Relaxed structures from a DFT study of the recoil ejection of HfF from the surface of fluorinated monoclinic HfO2(-111), with 18.3 F per nm², then modified (O replaced by 2 F: 2.3 per nm²)

They can include metastable forms, forms that only their symmetry keeps from distorting, and reference structures, such as a clean host or a free molecule. Many lattices were held, and may come from another functional. Learned potentials proposed many of the starting structures, and made any amorphous part.

A slab (54 F, 36 Hf and 45 O atoms), relaxed in r2SCAN with the first 48 atoms held:
135
Lattice="11.8704 0 0 -4.9449 11.0328 0 0 0 27.4" pbc="T T F"
F 9.338 1.95 2.002
F 3.736 5.632 2
F -1.868 9.308 2
F 6.496 1.331 2.55
F 0.893 5.012 2.549
F 7.156 8.689 2.55
F 2.478 2.904 2.79
F 8.741 6.584 2.793
F 3.136 10.257 2.793
F -0.059 2.375 2.91
F 6.208 6.051 2.912
F 0.603 9.726 2.913
F 7.902 3.656 3.112
F 2.297 7.333 3.113
F -3.308 11.009 3.113
F 10.588 0.273 3.436
F 4.982 3.952 3.436
F -0.624 7.63 3.437
O 4.238 0.622 3.831
Hf 9.644 2.478 3.787
O -1.368 4.301 3.831
Hf 4.039 6.155 3.787
O 4.898 7.978 3.832
Hf -1.566 9.832 3.787
Hf 6.326 0.195 4.047
Hf 0.721 3.875 4.045
Hf 6.986 7.552 4.046
Hf 3.796 2.488 4.232
Hf -1.809 6.166 4.234
Hf 4.457 9.844 4.234
F 8.348 0.873 4.5
F 2.743 4.551 4.499
F -2.862 8.229 4.502
Hf 0.484 0.349 4.714
Hf 6.749 4.027 4.713
Hf 1.143 7.705 4.713
F 1.806 2.053 4.871
O 5.873 2.157 4.941
F 8.072 5.729 4.874
O 0.267 5.835 4.941
F 2.467 9.407 4.875
O 6.533 9.512 4.942
O -0.677 2.062 5.205
O 5.588 5.74 5.205
O -0.017 9.419 5.206
O 8.494 3.226 5.455
O 2.889 6.904 5.455
O -2.716 10.583 5.456
O 3.818 2.883 6.177
O -1.799 6.572 6.168
O 4.452 10.245 6.182
O 6.614 0.171 6.518
O 1.003 3.86 6.513
O 7.255 7.559 6.524
O 0.215 0.274 6.8
O 6.479 3.926 6.809
O 0.866 7.609 6.794
Hf -0.099 5.624 7.035
Hf 5.532 1.939 7.054
Hf 6.141 9.338 7.082
O 4.232 0.408 7.265
O -1.387 4.079 7.256
Hf 5.966 5.968 7.328
O 4.875 7.764 7.299
Hf -0.298 2.296 7.35
Hf 0.358 9.636 7.36
Hf 8.532 3.466 7.494
O 4.03 5.347 7.548
Hf 2.929 7.167 7.501
O -1.585 9.012 7.546
Hf -2.664 10.848 7.461
O 9.625 1.667 7.554
Hf -2.891 7.486 7.737
Hf 8.337 0.096 7.772
Hf 2.741 3.805 7.754
O 1.816 1.823 8.023
O 8.039 5.525 8.01
O 2.416 9.16 8.088
O 1.635 5.614 8.248
O 7.239 1.919 8.32
O -3.982 9.333 8.285
F -1.228 6.431 8.547
F 4.476 2.818 8.573
O 5.106 10.203 8.643
O -0.213 2.609 9.377
O 6.006 6.228 9.375
O 0.373 9.971 9.385
O -2.296 10.933 9.522
O 8.907 3.684 9.557
O 3.285 7.218 9.647
O 2.281 3.732 9.769
O -3.318 7.436 9.786
F 0.755 7.41 9.753
O 3.054 10.971 9.905
F 0.099 0.081 10.054
Hf 1.644 1.785 10.123
Hf 7.863 5.497 10.121
Hf 1.968 8.987 10.21
F 6.581 3.8 10.444
F -0.034 4.991 10.382
Hf -3.472 9.378 10.449
F 5.712 1.266 10.515
Hf 1.887 5.662 10.461
F 6.224 8.759 10.556
Hf 5.018 10.679 10.577
Hf 7.638 2.005 10.663
O 9.731 1.562 10.84
Hf -1.407 3.497 10.913
F 3.478 1.887 11.024
Hf 4.948 7.011 10.97
F -1.574 9.058 11.114
Hf -0.701 10.97 11.064
F -2.286 5.45 11.196
F 3.844 5.354 11.234
F 3.9 9.069 11.277
O 1.88 0.143 11.688
F 6.784 6.189 11.698
F 2.004 7.335 11.731
F 1.034 9.845 11.743
F 0.523 2.417 11.761
F 8.566 3.371 11.955
F 7.448 1.112 12.325
F 1.531 4.741 12.299
F -3.967 9.043 12.406
F 5.979 10.678 12.445
F -0.885 3.983 12.837
F 4.877 7.333 12.828
F 4.219 0.063 12.947
Hf 0.892 0.004 13.387
F 2.042 1.688 13.821
Hf 0.889 3.422 13.869
F -0.272 1.531 14.06
F 2.436 4.159 14.627
F -3.474 10.086 14.882
F -0.084 3.87 15.394
